Simulation summary

Crystal  Symmetry  System  observed  Theory  Remark  Result
double perovskite Cs2CuBiCl6  Fm-3m  at 2 GPa  -  SevenNet-l3i5 (machine-learned potential)  -  lowest optical phonon at the zone centre (negative if imaginary) 38.50 cm⁻¹
Sn2Ge5Si  I-42m, no. 121  +1% biaxial strain in the (001) plane  -  DFT (LDA)  -  energy relative to the unstrained cell 1.778 meV/atom; mean in-plane stress, positive in tension 1.163 GPa
FeCo7  Pmm2, no. 25  -  -  DFT-r2SCAN  -  density of states within about 0.2 eV of the Fermi level 0.905 states/eV per atom; spin polarisation near the Fermi level -71.34 %; largest spin moment on one atom 2.832 μB
MgSnN2  P3m1  on the lattice of MgGeN2  -  DFT-PBEsol  without LO-TO splitting  highest zone-center phonon 762 cm⁻¹
MgHgZn2O4  Ima2  -  -  DFT-PBEsol  doubtful: the gap is so narrow that the bands may be inverted  hole mass (harmonic mean over directions) 0.277 m_e
NiCu2Zn  P4/mmm  +2% biaxial strain in the (001) plane, other dimensions held  -  DFT-PBEsol  -  calculated band gap 0.00 eV
TaMn2  P63/mmc  -1% biaxial strain in the (10-10) plane  unstrained TaMn2 (MgZn2 type (C14), P63/mmc): c = 7.947 Å  DFT-PBEsol  -  lattice constant c 7.716 Å; density 12.82 g/cm³; mean distance to the nearest neighbour 2.457 Å; shortest distance from Ta to its first shell of neighbours 2.746 Å; longest distance from Ta to its first shell of neighbours 2.925 Å; strain normal to the (10-10) plane 1.100 %
AlInGa2O6  R3, no. 146  -  -  DFT-r2SCAN  -  hole mass (harmonic mean over directions) 1.698 m_e
GaAlSb2  P3m1, no. 156  -3% biaxial strain in the (11-20) plane  -  PET-OMat-S (machine-learned potential)  -  lowest optical phonon at the zone centre (negative if imaginary) 36.29 cm⁻¹
Al5InGa2Sb2As6  Pm, no. 6  +1% uniaxial strain along [010]  -  DFT-PBE  -  electron effective mass 0.07 electron masses
TaNbRu5Ir  Pmm2  -  -  DFT-PBE  -  lattice constant a 3.897 Å; lattice constant b 3.900 Å; lattice constant c 7.790 Å; density 13.62 g/cm³; mean distance to the nearest neighbour 2.749 Å
Cu2ZnSnSe4  Aem2, no. 39  -  -  PET-OMat-S (machine-learned potential)  -  energy relative to the I-4 order 54.30 meV/atom
GdZnTl  P63/mmc, no. 194  -  -  MACE-MPA-0 (machine-learned potential)  -  bulk modulus 56 GPa
NdMn2Si2  I4/mmm, no. 139  -  saturation moment per atom 1.03 μB (ThCr2Si2 type, powder, 4.2 K, at 20 kOe, Faraday method)  DFT-PBEsol  -  magnetic moment 1.31 μB per atom
YRu3Si2  P6/mmm, no. 191  -  -  DFT-PBE  -  density of states within about 0.2 eV of the Fermi level 0.921 states/eV per atom
rocksalt SrS  Fm-3m, no. 225  -  zone-centre TO phonon 185 cm⁻¹  DFT-PBEsol  without LO-TO splitting  highest zone-center phonon 185 cm⁻¹